DFT results

When Ti2Cr2CN3 (space group Cmmm) (1 + 1 superlattice) is calculated with DFT (LDA), the computed bandgap is 0.0 eV.